Bi3SbO7 in P-1 by r2SCAN → calculated density 8.65 g/cc, energy above the convex hull of competing phases -13 meV atom⁻¹, cohesive energy per atom 4.09 eV atom⁻¹
Mg2Cd3Se5 in Cmc21 by r2SCAN (remark: without LO-TO splitting) → top zone-centre optical mode 294 1/cm
MgCdSe2 in P-4m2 by AMSET without the carriers' screening of phonons (r²SCAN's bands fitted to HSE06's, with spin-orbit coupling) → fraction of electron scattering due to polar phonons in the pure crystal at 600 K 97 %, AMSET peak σS² along the most favourable axis divided by σS² along the least favourable axis at equal n-type doping and 600 K 1.1, maximum n-type power factor along the best axis at 600 K (AMSET) 3.3 μW/(cm K²), electrical conductivity at an electron concentration of 10¹⁹ cm⁻³ and 600 K (AMSET) 98 S/cm, μn from AMSET at 600 K and 10¹⁹ electrons/cm³ 61 cm2/V·s
ScHfSbO6 in P312, (0001) facet by r2SCAN (remark: may be polar) → E_surf 2.6 J/m2
cubic CaSiO3 perovskite by r²SCAN0 → static dielectric constant ε0 18 [experimental value: CaSiO3 (wollastonite, P-1): static permittivity 6.17 (293 K)]
pyrite-type ZnSe2 in Pa-3 by HSEsol → calculated bandgap 1.6 eV
Ba2CoReO6 in Fm-3m by r²SCAN+U → maximum local magnetic moment 2.60 Bohr magnetons, saturation magnetisation μ_0M_s 0.18 T, energy of the lowest non-ferromagnetic order relative to the ferromagnetic state 31 meV per magnetic atom
rock-salt ZnS by HISS → band gap calculated with HISS 1.12 eV, calculated HISS minimum direct gap minus fundamental gap 2.86 eV [experimental value: ZnS (sphalerite, F-43m): band gap 3.6 eV (at Γ)]